DFT results

- HgNa2K2As2 (space group R-3m), (11-20) facet, 8.0 Å film: DFT (r2SCAN) calculated smallest direct gap 0.712 eV